DFT results

compound  system  functional  remark  result
amorphous In-Ga oxide (In:Ga = 1:5)  Ga atom (bonded to 4 O; 3.42 Å from the defect) at interstitial H (charge -1; as H on metal; nearest metals Ga at 1.5 Å, Ga at 2.8 Å, Ga at 3.1 Å, Ga at 3.3 Å and In at 3.4 Å)  HSE06 on r2SCAN geometries  such values missed their lab check; a learned potential made the glass; usually not the lowest form at this charge  ⁷¹Ga QCC (C_Q) -15.7 MHz
the reaction Ti(CH3NCH2)(N(CH3)2)* → Ti(N(CH3)2)* + CH3NCH2* on Si-terminated C49-TiSi2(021) (axes a < c < b)  -  rev-vdW-DF2  this method missed its lab check  activation barrier relative to the adsorbed reactant 0.92 eV
structurally distorted (100)-oriented cubic TaN with a bare surface  O atom (bonded to Ta of the surface; one of 2 alike) of reacted O2 (split into 2 × O (on Ta)), 0.65 nm⁻² coverage  RPBE ΔSCF on r2SCAN+rVV10 geometries  its lab check passed, but had no case like this; the thin slab distorts; the surface is metastable, as it has a lower form; the slab is probably too thin, so it may be 0.4 eV off; other products may be lower  O 1s XPS peak position on a Fermi-referenced binding-energy scale calibrated with one measured line 530.01 eV
Hf0.5Zr0.5O2 with the monoclinic P21/c structure and 12.5% cationic substitution by Ce  zero external stress, random alloy modelled by one Hf14Zr14Ce4O64 SQS  GGA-PBEsol  -  average low-frequency dielectric constant at constant strain 21.2; lowest eigenvalue of the clamped static dielectric tensor 18.0; intermediate principal component of the static permittivity tensor (clamped) 21.6; highest principal component of the static clamped-strain permittivity 23.9